First-principles data

When BaPb8V6O24 [P-3m1, No. 164] is calculated with HSE, the theoretical bandgap is 4.32 eV. When Pd5Si2 [C2/c] is calculated with r²SCAN, the mass density is 9.49 g cm⁻³, the E_hull (compound itself excluded from the hull) is 40 meV atom⁻¹, the crystal binding energy relative to isolated atoms is 4.86 eV atom⁻¹ and the total DOS at the Fermi energy is 0.31 per eV per atom. We ran evGW0 on KBiO2 [C2/c, No. 15] and found that its theoretical bandgap is 3.60 eV. When BaY2Hf4Se12 [C2/m, No. 12] is calculated with r²SCAN+rVV10, the mass density is 6.01 g cm⁻³, the E_hull (compound itself excluded from the hull) is 37 meV atom⁻¹ and the crystal binding energy relative to isolated atoms is 5.48 eV atom⁻¹. When MgTi36InSi16N18 [Pm, No. 6] is calculated with r²SCAN, the mass density is 4.76 g cm⁻³, the E_hull (compound itself excluded from the hull) is 79 meV atom⁻¹, the crystal binding energy relative to isolated atoms is 5.92 eV atom⁻¹ and the total DOS at the Fermi energy is 0.35 per eV per atom. When MgIrAl2 [P4/mmm, No. 123] is calculated with r²SCAN+rVV10, the mean atomic volume is 16.2 Å³/atom. We ran HSE on Li2HgSnTe4 [I-42m, No. 121] and found that its theoretical E_g (direct) is 1.27 eV. When the Zr6Sn2C (010) surface [P21/c, No. 14] is calculated with r²SCAN, the work function is 3.37 eV. We ran r²SCAN on the Li4MoO5 (010) surface [P-1, No. 2] and found that its surface energy per unit area is 0.58 J/m2. When CsHf2V3O12 [P213, No. 198] is calculated with HSE, the theoretical E_g (direct) is 4.68 eV. When PbTiSnO6 [P-1, No. 2] is calculated with G₀W₀@r²SCAN, the quasi-particle gap from single-shot GW is 3.07 eV. When LaBiO3 [P-43m, No. 215] is calculated with r²SCAN+U, the total magnetic moment per atom is 0.00 μ_B/atom. We ran HISS on BaSe2 [C2/c] and found that its theoretical electronic band gap at the HISS level is 2.05 eV and its offset of the lowest direct gap above the band gap calculated with HISS is 0.07 eV. We ran HSE on CsLa2PaO6 [P-3m1, No. 164] and found that its formation energy from the elements is -3.35 eV atom⁻¹. We ran r²SCAN on the TaMo5N9 (110) surface [Cm, No. 8] and found that its surface energy per unit area is 2.09 J/m2. When Ca2BiScO6 [P21/c, No. 14] is calculated with r²SCAN, the formation energy from the elements is -2.68 eV atom⁻¹.